First-principles data

| formula | space group | system | method | remark | result |
|---|---|---|---|---|---|
| CsRbPdC2 | P3m1 | - | DFT-PBEsol | - | mean atomic volume 27.1 A^3/atom |
| Ta2MnFeIr2Al2 | P-4m2 | - | MACE-MPA-0 (machine-learned potential) | without LO-TO splitting | highest phonon wavenumber at q = 0 (without LO–TO splitting) 321 1/cm |
| NaAuTe2 | C2/m | - | DFT-r2SCAN | - | calculated energy band gap 0.00 eV |
| Ni2Co5Cu | Cmmm | - | MS-B86bl | doubtful: it includes the strain energy of another functional's geometry | heat of formation 0.03 eV per atom |
| Ag2HgGeO4 | Ama2 | - | DFT-PBEsol | - | max. Γ phonon freq. (computed cell) 705.1 1/cm; E − E(Fmm2 ordering) 6.137 meV/atom |
| gallium(III) sulfide (Ga2S3) | I41md | uniaxial [001] strain of -1% | DFT-r2SCAN | - | direction-averaged hole mass mh (harmonic mean) 0.680 m_e; strain-induced change in total energy 0.525 meV/atom; uniaxial stress σ (positive in tension) -0.575 GPa |
| C6H16Al2Cl4N2 | P-1 | at 1.5 GPa | GLLB-SC | - | average electron effective mass 0.92 m_e |
| PbGeAl2F10 | C2 | - | DFT-PBEsol | - | mass density 4.558 g cm⁻³; nearest-neighbor distance averaged over all atoms 1.872 Å; unit-cell parameter a 8.229 Å; unit cell dimension b 6.712 Å; unit-cell edge length c 7.312 Å; β (conventional cell) 109.1 degrees |
| bromine azide (N3Br) | Cmc21 | at a pressure of 4 GPa | PET-OMat-S+D3(BJ) (machine-learned potential) | - | mean atomic volume 14.7 A^3/atom |
| LaKSeTe | R3m | - | TPSS | - | direction-averaged hole mass mh (harmonic mean) 0.597 m_e |
| TlMnF6 | R-3 | - | SevenNet-0 (machine-learned potential) | - | lowest zone-center optical phonon frequency (negative if imaginary) -321.1 1/cm |
| Nb6FeBi2 | P-62m | biaxial ε∥ = -3%, (11-20) plane | DFT-r2SCAN | - | density of states within about 0.2 eV of the Fermi energy 0.699 states/eV per atom; strain-induced change in total energy 20.25 meV/atom; mean in-plane normal stress in the tension-positive convention -6.089 GPa |
| Na3CrH6 | C2/m | (001) in-plane biaxial strain of -1.5%, no out-of-plane cell relaxation | SevenNet-l3i5 (machine-learned potential) | - | strain-induced change in total energy 1.017 meV/atom; mean in-plane normal stress in the tension-positive convention -0.979 GPa |
| Co3B2 | Imma | - | DFT-r2SCAN | doubtful: it includes the strain energy of another functional's geometry | heat of formation 0.08 eV per atom |
| BaCu2P2 | P4/nmm | (001) in-plane biaxial strain of +3%, no out-of-plane cell relaxation | MACE-MPA-0 (machine-learned potential) | - | strain-induced change in total energy 16.14 meV/atom; mean in-plane normal stress in the tension-positive convention 4.329 GPa |
| TiMnIrRu | P4/nmm | - | HSE03 | - | calculated energy band gap 0.00 eV |